| Compound | System | Theory | Atomic p spin population ρp (PAW sphere) [electrons] |
|---|---|---|---|
| zircon-type HfSiO4 | hafnium-site lanthanum complexed with silicon-site phosphorus, charge +1, spin 1/2, about C2v symmetry, nucleus: O with 1 Si at 1.62 Å, 1 Hf at 2.20 Å and 1 La at 2.29 Å, 2.64 Å from the atom with the most spin, mean of 2 alike | DFT-HSE06 | 0.145 |